Simulation summary

mTASK predicts that an isolated sheet of monoclinic Hf2SnS4Se2 (Cm, no. 8) (1 layer) (remark: doubtful) has an electron affinity of 4.88 eV.
HISS+SOC predicts that the (11-20) facet of trigonal InAl3P2Sb2 (P3m1, no. 156) (8.3 Å film) has an electron affinity of 3.64 eV.
HSE06 gives the (11-20) surface of Mg2CdZnO4 (P3m1) (6.7 Å film) an electron affinity of 3.41 eV.
BEEF-vdW gives the (11-20) facet of rhombohedral MgCd4S2Te3 (R3m, no. 160) (8.8 Å film) an electron affinity of 4.25 eV.
HSE06 predicts that the (100) facet of tetragonal RbMgSb (P4/nmm, no. 129) (17.0 Å film) has an electron affinity of 2.29 eV.
TPSS predicts that the (100) surface of Cd2SeTe (Pmn21) (8.9 Å film) has an electron affinity of 3.96 eV.
BEEF-vdW predicts that the (100) facet of wurtzite-derived beryllium silicon nitride (10.0 Å film) has an electron affinity of 3.48 eV.
r2SCAN predicts that the (11-20) facet of trigonal MgLaCuP2 (P3m1, no. 156) (4.1 Å film) has an electron affinity of 2.35 eV.
r2SCAN predicts that the (110) facet of cubic LaAuSn (F-43m, no. 216) (9.7 Å film) has an electron affinity of 3.26 eV.
LDA gives the (110) surface of RbK2H2F (I4/mmm) (11.2 Å film) an electron affinity of 0.83 eV.
HISS gives an isolated sheet of GaBNP an electron affinity of 3.57 eV.
r2SCAN predicts that the (010) facet of orthorhombic LiLa2O3H (Immm, no. 71) (5.6 Å film) has an electron affinity of 1.64 eV.
PBEsol predicts that the (001) facet of monoclinic Bi3GaO6 (P2_1/c, no. 14) (8.1 Å film) has an electron affinity of 2.77 eV.
HSE06 gives the (100) facet of monoclinic Ba2ThAg2Se5 (C2/m, no. 12) (12.7 Å film) an electron affinity of 2.94 eV.
HISS predicts that the (11-20) surface of RbScS2 (R-3m) (9.5 Å film) has an electron affinity of 1.85 eV.
LDA gives the (11-20) facet of rhombohedral KClF2 (R-3m, no. 166) (8.6 Å film) an electron affinity of 3.37 eV.